Relaxed structures from a DFT study of interstitial Ni at the P core of the Lomer edge dislocation in GaP (F-43m)

They can include metastable forms and reference structures, such as a clean host or a free molecule. Learned potentials proposed many of the starting structures, and made any amorphous part.

The defect in the dipole's cell (Ga280NiP280, charge -3, net moment 1 μB), relaxed in r2SCAN:
561
Lattice="19.1433 -19.3605 -1.9294 19.1434 19.3605 1.9258 0 0 15.4207" pbc="T T T"
Ga 19.179 -17.292 -0.005
P 17.378 -15.858 -0.002
P 21.2 -15.913 0.001
Ga 19.663 -11.773 0.001
Ga 23.501 -11.801 0
Ga 15.905 -11.693 -0.002
Ga 12.146 -11.534 -0.002
P 25.493 -10.454 0
P 21.596 -10.387 0.001
P 10.209 -10.272 0.001
P 14.074 -10.277 0.001
P 17.816 -10.349 0.001
Ga 8.296 -6.427 0.001
Ga 12.117 -6.428 0.001
Ga 15.867 -6.323 0.001
Ga 19.587 -6.23 0
Ga 23.46 -6.2 0
Ga 27.397 -6.134 -0.001
Ga 31.325 -6.133 -0.001
P 10.207 -5.17 0.001
P 6.464 -5.034 0.002
P 13.95 -5.034 0.001
P 17.646 -4.848 0
P 21.453 -4.833 0
P 25.343 -4.763 -0.001
P 29.36 -4.759 -0.001
P 33.363 -4.77 -0.001
Ga 29.929 -1.361 -0.004
Ga 8.997 -1.195 0.001
Ga 11.416 -1.196 0.002
Ga 5.335 -0.79 0.002
Ga 15.074 -0.792 0.001
Ga 1.483 -0.703 0.002
Ga 18.919 -0.712 0.001
Ga 22.793 -0.661 0
Ga 26.738 -0.567 0
Ga 35.857 -0.636 -0.001
Ni 32.078 -0.466 0
P 18.802 -18.642 1.924
Ga 21.404 -14.55 1.928
Ga 17.592 -14.513 1.922
P 23.413 -13.199 1.929
P 19.55 -13.137 1.929
P 15.831 -13.012 1.927
Ga 10.207 -8.983 1.928
Ga 14.065 -8.986 1.928
Ga 17.82 -9.01 1.928
Ga 21.603 -8.997 1.928
Ga 25.49 -9.022 1.933
Ga 29.355 -9.02 1.929
P 8.275 -7.717 1.929
P 12.14 -7.717 1.929
P 15.942 -7.637 1.929
P 19.683 -7.6 1.929
P 23.528 -7.613 1.927
P 27.409 -7.571 1.933
Ga 10.207 -3.89 1.929
Ga 6.582 -3.724 1.929
Ga 13.831 -3.726 1.929
Ga 17.445 -3.489 1.928
Ga 21.246 -3.454 1.926
Ga 25.16 -3.349 1.928
Ga 33.533 -3.338 1.916
Ga 29.423 -3.15 1.852
P 8.454 -2.435 1.929
P 11.96 -2.435 1.929
P 4.933 -2.131 1.929
P 15.48 -2.131 1.928
P 19.25 -2.064 1.928
P 23.077 -2.03 1.924
P 35.622 -2.031 1.918
P 27.03 -1.923 1.943
P 31.786 -1.808 1.851
Ga 7.866 1.835 1.93
Ga 12.545 1.835 1.929
Ga 3.896 2.018 1.93
Ga 16.515 2.016 1.929
Ga 20.372 2.064 1.929
Ga 24.152 2.125 1.926
Ga 34.554 2.081 1.861
Ga 27.702 2.545 1.913
Ga 30.999 2.505 1.892
P 10.208 2.989 1.929
P 6.001 3.334 1.93
P 14.413 3.333 1.929
P 18.358 3.444 1.929
P 22.173 3.5 1.93
P 32.945 3.728 1.925
P 25.758 3.758 1.93
P 29.363 4.086 1.926
Ga 8.274 7.426 1.929
Ga 12.145 7.426 1.929
Ga 16.058 7.559 1.929
Ga 19.895 7.589 1.928
Ga 23.65 7.678 1.927
Ga 27.414 7.831 1.926
P 10.209 8.888 1.929
P 14.067 8.905 1.929
P 17.963 8.971 1.929
P 21.74 9.016 1.928
P 25.484 9.085 1.927
Ga 23.689 13.041 1.927
Ga 19.966 13.135 1.928
Ga 16.1 13.16 1.928
P 18.104 14.529 1.928
P 21.91 14.513 1.928
Ga 27.4 -6.102 3.845
Ga 31.316 -6.103 3.846
P 25.344 -4.771 3.848
P 33.357 -4.774 3.843
P 29.355 -4.637 3.816
Ga 35.871 -0.669 3.842
Ga 26.726 -0.583 3.84
Ga 31.98 -0.611 3.82
P 34.076 0.81 3.849
P 30.474 1.249 3.847
P 28.226 1.264 3.847
Ga 33.04 5.054 3.84
Ga 29.353 5.334 3.845
Ga 19.171 -17.304 3.853
P 17.377 -15.86 3.858
P 21.191 -15.918 3.856
Ga 19.662 -11.773 3.855
Ga 23.498 -11.804 3.858
Ga 15.904 -11.691 3.854
Ga 12.145 -11.533 3.853
P 25.491 -10.459 3.859
P 21.595 -10.388 3.856
P 10.209 -10.271 3.856
P 14.073 -10.276 3.856
P 17.815 -10.349 3.856
Ga 8.295 -6.426 3.857
Ga 12.117 -6.427 3.857
Ga 15.868 -6.322 3.857
Ga 19.589 -6.229 3.856
Ga 23.455 -6.207 3.856
P 10.207 -5.17 3.857
P 6.462 -5.033 3.857
P 13.951 -5.034 3.857
P 17.649 -4.848 3.855
P 21.458 -4.832 3.854
Ga 8.995 -1.195 3.857
Ga 11.415 -1.195 3.857
Ga 5.329 -0.792 3.857
Ga 15.079 -0.792 3.857
Ga 1.474 -0.71 3.856
Ga 18.93 -0.713 3.857
Ga 22.813 -0.667 3.853
P 7.432 0.514 3.857
P 12.979 0.514 3.857
P 3.531 0.669 3.857
P 16.878 0.668 3.857
P 20.748 0.716 3.857
P 24.617 0.805 3.864
Ga 10.208 4.459 3.857
Ga 6.158 4.719 3.858
Ga 14.256 4.719 3.857
Ga 18.152 4.81 3.857
Ga 21.965 4.854 3.857
Ga 25.659 5.075 3.854
P 8.251 5.975 3.857
P 12.165 5.974 3.857
P 16.145 6.16 3.857
P 20.006 6.223 3.857
P 23.722 6.357 3.857
P 31.285 6.548 3.853
P 27.421 6.553 3.855
Ga 14.073 10.338 3.863
Ga 17.955 10.364 3.857
Ga 21.735 10.356 3.856
Ga 25.492 10.378 3.855
P 16.032 11.745 3.857
P 23.615 11.725 3.856
P 12.153 11.787 3.862
P 19.873 11.762 3.857
Ga 18.305 15.914 3.853
Ga 22.109 15.874 3.855
P 20.306 17.298 3.854
P 18.787 -18.648 5.783
Ga 21.401 -14.554 5.783
Ga 17.593 -14.509 5.783
P 23.41 -13.202 5.784
P 19.55 -13.136 5.783
P 15.83 -13.011 5.784
Ga 10.208 -8.982 5.785
Ga 14.065 -8.985 5.784
Ga 17.821 -9.01 5.784
Ga 21.602 -8.999 5.783
Ga 25.493 -9.018 5.782
Ga 29.352 -9.021 5.781
P 8.275 -7.716 5.785
P 12.14 -7.717 5.784
P 15.942 -7.637 5.784
P 19.684 -7.599 5.784
P 23.528 -7.614 5.783
P 27.416 -7.558 5.776
Ga 10.206 -3.889 5.784
Ga 6.574 -3.722 5.784
Ga 13.836 -3.724 5.784
Ga 17.462 -3.489 5.783
Ga 21.285 -3.455 5.781
Ga 25.233 -3.375 5.776
Ga 33.465 -3.383 5.773
Ga 29.37 -3.238 5.762
P 8.45 -2.435 5.784
P 11.961 -2.436 5.785
P 4.919 -2.133 5.784
P 15.49 -2.133 5.783
P 19.276 -2.067 5.783
P 23.138 -2.034 5.78
P 35.555 -2.036 5.776
P 27.147 -1.928 5.775
P 31.552 -1.933 5.777
Ga 7.861 1.833 5.785
Ga 12.547 1.833 5.785
Ga 3.89 2.014 5.785
Ga 16.518 2.015 5.785
Ga 20.379 2.06 5.785
Ga 24.154 2.123 5.787
Ga 34.545 2.111 5.771
Ga 27.703 2.545 5.769
Ga 30.999 2.536 5.762
P 10.207 2.987 5.785
P 5.996 3.332 5.785
P 14.415 3.331 5.784
P 18.363 3.441 5.784
P 22.176 3.501 5.788
P 32.94 3.75 5.78
P 25.76 3.756 5.782
P 29.353 4.097 5.778
Ga 8.273 7.423 5.786
Ga 12.144 7.423 5.785
Ga 16.06 7.556 5.787
Ga 19.895 7.59 5.783
Ga 23.65 7.679 5.784
Ga 27.415 7.833 5.782
P 10.208 8.885 5.785
P 14.068 8.899 5.788
P 17.962 8.971 5.784
P 21.74 9.016 5.784
P 25.484 9.086 5.784
Ga 23.687 13.042 5.783
Ga 19.963 13.135 5.784
Ga 16.1 13.154 5.786
P 18.096 14.528 5.78
P 21.906 14.514 5.782
Ga 19.17 -17.305 7.713
P 17.376 -15.86 7.708
P 21.19 -15.919 7.71
Ga 19.662 -11.774 7.711
Ga 23.499 -11.803 7.71
Ga 15.904 -11.691 7.714
Ga 12.145 -11.533 7.715
P 25.494 -10.455 7.71
P 21.595 -10.389 7.71
P 10.209 -10.271 7.712
P 14.073 -10.277 7.711
P 17.815 -10.349 7.711
Ga 8.294 -6.425 7.712
Ga 12.118 -6.426 7.712
Ga 15.87 -6.321 7.711
Ga 19.593 -6.228 7.711
Ga 23.457 -6.207 7.71
Ga 27.389 -6.124 7.71
Ga 31.318 -6.126 7.71
P 10.206 -5.169 7.712
P 6.46 -5.032 7.712
P 13.953 -5.033 7.712
P 17.653 -4.848 7.711
P 21.465 -4.831 7.711
P 25.355 -4.772 7.71
P 33.347 -4.777 7.71
P 29.35 -4.657 7.71
Ga 8.994 -1.195 7.712
Ga 11.415 -1.195 7.712
Ga 5.322 -0.793 7.712
Ga 15.085 -0.794 7.711
Ga 1.462 -0.717 7.712
Ga 18.942 -0.716 7.711
Ga 22.833 -0.674 7.711
Ga 35.857 -0.679 7.709
Ga 26.786 -0.594 7.71
Ga 31.915 -0.605 7.71
P 7.427 0.512 7.712
P 12.982 0.513 7.711
P 3.522 0.665 7.712
P 16.886 0.665 7.711
P 20.762 0.712 7.71
P 24.647 0.789 7.711
P 34.047 0.789 7.709
P 28.231 1.281 7.71
P 30.472 1.278 7.71
Ga 10.207 4.457 7.712
Ga 6.157 4.717 7.712
Ga 14.256 4.717 7.712
Ga 18.154 4.808 7.712
Ga 21.961 4.858 7.711
Ga 25.664 5.073 7.71
Ga 33.036 5.063 7.71
Ga 29.352 5.334 7.71
P 8.25 5.972 7.712
P 12.164 5.972 7.712
P 16.147 6.156 7.713
P 20.005 6.225 7.711
P 23.725 6.354 7.71
P 27.423 6.554 7.71
P 31.281 6.552 7.71
Ga 14.068 10.342 7.711
Ga 17.956 10.36 7.713
Ga 21.733 10.357 7.711
Ga 25.491 10.379 7.711
P 16.031 11.742 7.713
P 23.614 11.726 7.711
P 12.141 11.801 7.705
P 19.87 11.763 7.712
Ga 18.263 15.906 7.707
Ga 22.089 15.874 7.71
P 20.274 17.294 7.709
P 18.802 -18.642 9.642
Ga 21.403 -14.552 9.637
Ga 17.591 -14.514 9.644
P 23.411 -13.201 9.635
P 19.55 -13.138 9.637
P 15.83 -13.013 9.64
Ga 10.207 -8.982 9.64
Ga 14.066 -8.986 9.64
Ga 17.821 -9.01 9.639
Ga 21.602 -8.999 9.637
Ga 25.493 -9.019 9.638
Ga 29.352 -9.021 9.638
P 8.275 -7.717 9.639
P 12.14 -7.717 9.639
P 15.943 -7.637 9.638
P 19.684 -7.599 9.637
P 23.528 -7.615 9.637
P 27.416 -7.558 9.643
Ga 10.206 -3.889 9.639
Ga 6.574 -3.722 9.639
Ga 13.836 -3.724 9.639
Ga 17.462 -3.489 9.639
Ga 21.286 -3.455 9.64
Ga 25.232 -3.376 9.644
Ga 33.465 -3.383 9.646
P 8.45 -2.435 9.639
P 11.961 -2.435 9.639
P 4.919 -2.133 9.64
P 15.491 -2.133 9.639
P 19.277 -2.067 9.639
P 23.138 -2.034 9.641
P 35.555 -2.036 9.642
P 27.147 -1.928 9.645
P 31.552 -1.932 9.642
Ga 7.861 1.832 9.639
Ga 12.547 1.832 9.638
Ga 3.889 2.014 9.64
Ga 16.519 2.014 9.637
Ga 20.379 2.059 9.637
Ga 24.154 2.123 9.635
Ga 34.545 2.111 9.646
P 10.207 2.985 9.639
P 5.996 3.331 9.639
P 14.416 3.33 9.638
P 18.364 3.44 9.638
P 22.176 3.501 9.634
P 32.94 3.75 9.639
P 25.76 3.755 9.638
P 29.353 4.096 9.642
Ga 8.273 7.424 9.639
Ga 12.143 7.424 9.639
Ga 16.058 7.557 9.639
Ga 19.896 7.588 9.639
Ga 23.651 7.678 9.637
Ga 27.415 7.832 9.639
P 10.207 8.888 9.639
P 14.064 8.904 9.639
P 17.963 8.968 9.639
P 21.74 9.015 9.637
P 25.484 9.086 9.638
Ga 23.684 13.043 9.638
Ga 19.96 13.136 9.639
Ga 16.101 13.15 9.639
P 18.089 14.53 9.639
P 21.901 14.514 9.638
Ga 29.37 -3.238 9.658
Ga 27.704 2.545 9.651
Ga 30.999 2.536 9.658
Ga 19.179 -17.293 11.572
P 17.378 -15.858 11.568
P 21.2 -15.914 11.565
Ga 19.663 -11.774 11.565
Ga 23.498 -11.804 11.563
Ga 15.905 -11.693 11.569
Ga 12.146 -11.535 11.569
P 25.492 -10.459 11.561
P 21.596 -10.388 11.564
P 10.209 -10.272 11.567
P 14.074 -10.277 11.566
P 17.815 -10.349 11.566
Ga 8.295 -6.426 11.567
Ga 12.117 -6.427 11.566
Ga 15.868 -6.322 11.566
Ga 19.589 -6.229 11.565
Ga 23.455 -6.208 11.565
Ga 27.399 -6.103 11.574
Ga 31.316 -6.103 11.574
P 10.207 -5.17 11.567
P 6.462 -5.033 11.567
P 13.951 -5.034 11.566
P 17.649 -4.848 11.566
P 21.458 -4.832 11.568
P 25.343 -4.771 11.572
P 33.357 -4.774 11.577
P 29.354 -4.638 11.603
Ga 8.995 -1.195 11.566
Ga 11.415 -1.196 11.566
Ga 5.328 -0.792 11.567
Ga 15.079 -0.793 11.566
Ga 1.474 -0.711 11.569
Ga 18.93 -0.713 11.565
Ga 22.813 -0.668 11.568
Ga 35.871 -0.669 11.576
Ga 26.726 -0.584 11.58
Ga 31.981 -0.611 11.599
P 7.432 0.514 11.567
P 12.979 0.514 11.566
P 3.531 0.668 11.568
P 16.878 0.668 11.565
P 20.748 0.716 11.565
P 24.617 0.805 11.558
P 34.076 0.81 11.569
P 30.474 1.249 11.573
P 28.226 1.263 11.573
Ga 10.208 4.457 11.565
Ga 6.158 4.718 11.566
Ga 14.256 4.717 11.565
Ga 18.153 4.808 11.564
Ga 21.965 4.853 11.565
Ga 25.659 5.075 11.566
Ga 33.04 5.053 11.579
Ga 29.353 5.333 11.575
P 8.251 5.973 11.565
P 12.164 5.972 11.565
P 16.146 6.157 11.564
P 20.007 6.221 11.565
P 23.722 6.356 11.564
P 31.285 6.548 11.567
P 27.422 6.553 11.565
Ga 14.068 10.342 11.567
Ga 17.956 10.36 11.565
Ga 21.734 10.356 11.565
Ga 25.491 10.378 11.566
P 16.031 11.742 11.566
P 23.614 11.725 11.565
P 12.142 11.801 11.573
P 19.871 11.762 11.565
Ga 18.263 15.906 11.57
Ga 22.089 15.874 11.567
P 20.274 17.294 11.568
P 18.814 -18.636 13.494
Ga 17.599 -14.51 13.493
Ga 21.407 -14.549 13.493
P 23.415 -13.198 13.493
P 19.554 -13.134 13.493
P 15.83 -13.016 13.494
Ga 10.207 -8.983 13.494
Ga 14.066 -8.986 13.494
Ga 17.821 -9.011 13.493
Ga 21.603 -8.998 13.493
Ga 25.49 -9.023 13.487
Ga 29.355 -9.02 13.491
P 8.275 -7.717 13.494
P 12.14 -7.717 13.494
P 15.942 -7.638 13.493
P 19.683 -7.6 13.493
P 23.528 -7.614 13.493
P 27.409 -7.571 13.487
Ga 10.207 -3.89 13.495
Ga 6.582 -3.724 13.495
Ga 13.831 -3.726 13.494
Ga 17.445 -3.489 13.494
Ga 21.246 -3.454 13.495
Ga 25.159 -3.349 13.491
Ga 33.534 -3.338 13.503
P 8.454 -2.435 13.494
P 11.96 -2.435 13.494
P 4.934 -2.131 13.496
P 15.48 -2.131 13.494
P 19.249 -2.064 13.493
P 23.076 -2.029 13.497
P 35.623 -2.031 13.501
P 27.029 -1.924 13.477
Ga 7.865 1.834 13.494
Ga 12.545 1.834 13.494
Ga 3.896 2.018 13.495
Ga 16.515 2.016 13.493
Ga 20.373 2.063 13.492
Ga 24.153 2.124 13.496
Ga 27.703 2.545 13.507
Ga 31 2.504 13.528
P 10.208 2.988 13.494
P 6.001 3.334 13.494
P 14.413 3.332 13.494
P 18.358 3.443 13.493
P 22.174 3.5 13.492
P 32.945 3.728 13.495
P 25.758 3.758 13.49
P 29.363 4.086 13.494
Ga 8.273 7.423 13.493
Ga 12.144 7.423 13.493
Ga 16.061 7.555 13.491
Ga 19.896 7.588 13.493
Ga 23.65 7.677 13.493
Ga 27.414 7.831 13.494
P 10.208 8.885 13.494
P 14.068 8.899 13.49
P 17.963 8.969 13.493
P 21.74 9.015 13.493
P 25.485 9.085 13.493
Ga 23.687 13.042 13.493
Ga 19.964 13.135 13.493
Ga 16.1 13.153 13.492
P 18.097 14.528 13.497
P 21.906 14.514 13.495
Ga 29.42 -3.151 13.567
P 31.789 -1.807 13.569
Ga 34.554 2.081 13.558
P 7.437 0.516 15.422
P 12.977 0.516 15.422
P 3.54 0.671 15.423
P 16.872 0.669 15.421
P 20.735 0.72 15.421
P 34.002 0.738 15.42
P 24.606 0.799 15.421
P 30.579 1.175 15.42
P 28.251 1.28 15.421
Ga 10.208 4.459 15.422
Ga 6.16 4.72 15.422
Ga 14.255 4.719 15.422
Ga 18.151 4.81 15.421
Ga 21.964 4.854 15.421
Ga 33.038 5.047 15.42
Ga 25.661 5.072 15.42
Ga 29.354 5.328 15.42
P 8.252 5.975 15.422
P 12.165 5.975 15.422
P 16.145 6.16 15.421
P 20.006 6.222 15.421
P 23.723 6.355 15.421
P 31.285 6.546 15.42
P 27.424 6.55 15.42
Ga 14.073 10.338 15.415
Ga 17.955 10.363 15.421
Ga 21.734 10.356 15.42
Ga 25.491 10.378 15.42
P 16.032 11.744 15.421
P 23.615 11.725 15.42
P 12.153 11.787 15.417
P 19.873 11.762 15.42
Ga 18.306 15.914 15.424
Ga 22.109 15.874 15.422
P 20.307 17.298 15.423
